| Formula | Space group | Functional | Result |
|---|---|---|---|
| BaMoOF4 | Pbcm, no. 57 | r2SCAN+U | mean-field transition temperature TMF 407 K; Weiss temperature 405 K |
| γ2-Cr5Al8 | - | DFT (r2SCAN) | mean-field transition temperature TMF 1590 K; Weiss temperature -1610 K; magnon bandwidth 398 meV |
| Ba2CoInO5 | P21, no. 4 | DFT (r2SCAN) | mean-field transition temperature TMF 352 K; Weiss temperature -335 K; magnon bandwidth 49 meV; maximum magnon velocity v_max 25 km s⁻¹; slowest spin-wave velocity vsw 3.8 km s⁻¹ |
| Na2MnN2 | Ibam, no. 72 | DFT (r2SCAN) | mean-field transition temperature TMF 1690 K; Weiss temperature -1970 K; magnon bandwidth 463 meV; maximum magnon velocity v_max 170 km s⁻¹ |
| Ta5Mn4Rh | P4/mmm, no. 123 | DFT (r2SCAN) | mean-field transition temperature TMF 89 K; Weiss temperature 89 K |
| Zr3Ti2Co3 | Cmcm | DFT (r2SCAN) | mean-field transition temperature TMF 235 K; Weiss temperature 229 K; magnon bandwidth 224 meV |
| La2Ni3RuAs4 | P-4m2, no. 115 | DFT (r2SCAN) | mean-field transition temperature TMF 177 K; Weiss temperature 176 K |
| PbCu6O2(SeO3)2Cl5 | C2/m, no. 12 | r2SCAN+U+rVV10 | mean-field transition temperature TMF 122 K; Weiss temperature -36 K; magnon bandwidth 62 meV; maximum magnon velocity v_max 5.4 km s⁻¹; slowest spin-wave velocity vsw 3.1 km s⁻¹ |